crystal, symmetry, system, theory, remark, result
Ti6C, "P-31m, #162", -, MS2, -, average DOS within approximately ±0.2 eV of the Fermi level 0.711 states/eV per atom
SrAu5, "P6/mmm, #191", -, DFT (PBEsol), doubtful, average DOS within approximately ±0.2 eV of the Fermi level 0.396 states/eV per atom
Sc4PtCu2Ga, R-3m, -, HSE12s, -, average DOS within approximately ±0.2 eV of the Fermi level 0.525 states/eV per atom
VMn2Ge, "P4/mmm, #123", -, LDA+SOC, -, average DOS within approximately ±0.2 eV of the Fermi level 0.889 states/eV per atom; maximum atom-resolved spin moment 0.506 μ_B; maximum absolute site-resolved orbital moment m_orb 0.009 μ_B
BeSnGe2P4, "I-4, #82", -, DFT (PBEsol), -, average DOS within approximately ±0.2 eV of the Fermi level 0.514 states/eV per atom
IrCu4Ag, "P3m1, #156", +1% uniaxial strain parallel to [11-20], HISS, "doubtful: the average over energy may be far from the value at the Fermi level itself, and can even change the other way", average DOS within approximately ±0.2 eV of the Fermi level 0.359 states/eV per atom
YbCo2Ga2, "I4/mmm, #139", "-3% biaxial strain parallel to (001), zero out-of-plane strain", MN12-SX, -, average DOS within approximately ±0.2 eV of the Fermi level 0.490 states/eV per atom
Hf3S2SeTe3, "R3, #146", -, rev-vdW-DF2, -, average DOS within approximately ±0.2 eV of the Fermi level 0.230 states/eV per atom